Simulation summary

WC [P-6m2, no. 187], calcium impurity atoms dissolved, rich limits set by the pure elements or spontaneous vacancies, ignoring other compounds by r2SCAN (remark: this method missed its lab check; may not be converged with the cell's size; this route is in doubt) → activation energy for W-vacancy-mediated diffusion at equilibrium under W-rich conditions, referenced to the most stable site 9.38 eV, equilibrium activation energy Q for diffusion via W vacancies in the C-rich limit, measured from its lowest-energy site 8.92 eV
W2C [P-31m, no. 162], iridium impurity atoms dissolved, rich limits set by the pure elements or spontaneous vacancies, ignoring other compounds by optB86b-vdW on r2SCAN geometries (remark: the same calculation in r2SCAN missed its lab check) → activation energy for W-vacancy-mediated diffusion at equilibrium under W-rich conditions, referenced to the most stable site 4.12 eV, equilibrium activation energy Q for diffusion via W vacancies in the C-rich limit, measured from its lowest-energy site 4.04 eV